{"compound": "Sc₂TaTi₃Fe₆", "space_group": "I4mm", "method": "PET-OMat-S (machine-learned potential)", "ΔEf [eV atom⁻¹]": -0.30}
{"compound": "TaRh₂Al", "space_group": "P4/mmm", "method": "LDA", "ΔEf [eV atom⁻¹]": -0.81}